{"compound": "Bi₂MnHfS₆", "space_group": "C2/m", "method": "r²SCAN", "E_form [eV atom⁻¹]": -0.95}
{"compound": "(310)-oriented InGa₃As₄ surface", "space_group": "P-43m", "method": "r2SCAN+rVV10", "surface energy γ [J m-2]": 0.93}
{"compound": "TiW2O7", "space_group": "P21", "method": "r2SCAN+U+rVV10", "atomic volume [Å³ per atom]": 11.3}
{"compound": "AgHgSe₂", "space_group": "R-3m", "method": "r2SCAN+rVV10", "atomic volume [Å³ per atom]": 21.6}
{"compound": "Bi2AlO5", "space_group": "Cc", "method": "r2SCAN+rVV10", "magnetic moment [μB/atom]": 0.00}
{"compound": "MnGaPo₂", "space_group": "P-3m1", "method": "r²SCAN", "calculated energy gap [eV]": 0.00}
{"compound": "NbWCo", "space_group": "Imma", "method": "r²SCAN", "E_form [eV atom⁻¹]": 0.06}
{"compound": "MnInSi", "space_group": "P2₁", "method": "r²SCAN", "site magnetic moment (max.) [μ_B]": 3.05, "saturation magnetisation μ_0M_s [T]": 0.00, "modulus of the electron spin polarization P(EF) [%]": 0.00, "energy of the lowest non-ferromagnetic order relative to the ferromagnetic state [meV per magnetic atom]": -50}
{"compound": "RuPd₃P₅", "space_group": "Cmc2₁", "method": "r2SCAN+rVV10", "atomic volume [Å³ per atom]": 14.8}
{"compound": "HfTi2O6", "space_group": "P2/c", "method": "r²SCAN", "atomic volume [Å³ per atom]": 10.6}
{"compound": "Sr₃Cu₂Tc₃O₁₀", "space_group": "P1", "method": "r2SCAN+U", "G [GPa]": 71, "elastic modulus (E) [GPa]": 187}
{"compound": "Mn₄Pd₃Pt", "space_group": "I4/mmm", "method": "r²SCAN", "G [GPa]": 78, "elastic modulus (E) [GPa]": 201}
{"compound": "Li₄Pb₃Ni₃Nb₂O₁₆", "space_group": "Cm", "method": "r2SCAN+U", "crystal density [g/cm³]": 6.46, "formation energy with respect to competing phases [meV per atom]": 58}
{"compound": "Al₃TiO₆", "space_group": "P2/c", "method": "r²SCAN", "magnetic moment [μB/atom]": 0.00}
{"compound": "W", "space_group": "Pm-3n", "method": "r²SCAN", "E_form [eV atom⁻¹]": 0.11}
{"compound": "Au₂InSn₂Si₃", "space_group": "P3m1", "method": "r²SCAN", "crystal density [g/cm³]": 7.11, "formation energy with respect to competing phases [meV per atom]": 199, "energy of cohesion [eV atom⁻¹]": 3.63, "DOS at EF [per eV per atom]": 0.21}
{"compound": "Ti₅Cu", "space_group": "Fd-3m", "method": "LDA", "atomic volume [Å³ per atom]": 15.4}
{"compound": "ZrV₂O₆", "space_group": "Pbcn", "method": "r2SCAN+U", "magnetic moment [μB/atom]": 0.22}
{"compound": "Ti₂W₃Ni", "space_group": "P4/mmm", "method": "BEEF-vdW", "atomic volume [Å³ per atom]": 15.4}
{"compound": "LaCmAu2", "space_group": "P21/m", "method": "r²SCAN", "crystal density [g/cm³]": 12.28, "formation energy with respect to competing phases [meV per atom]": 17, "energy of cohesion [eV atom⁻¹]": 4.48, "DOS at EF [per eV per atom]": 0.71}
{"compound": "V₃(PO₄)₂ (vanadium(II) phosphate)", "space_group": "Cmce", "method": "r2SCAN+U", "incompressibility [GPa]": 151}
{"compound": "WO₃(N₂O₄)", "space_group": "P1", "method": "r2SCAN+rVV10", "magnetic moment [μB/atom]": 0.00}
{"compound": "HfTa2O7", "space_group": "P63/m", "method": "r2SCAN+rVV10", "atomic volume [Å³ per atom]": 12.5}
{"compound": "NbVO₄F₂", "space_group": "P6₃/mmc", "method": "r2SCAN+rVV10", "atomic volume [Å³ per atom]": 16.4}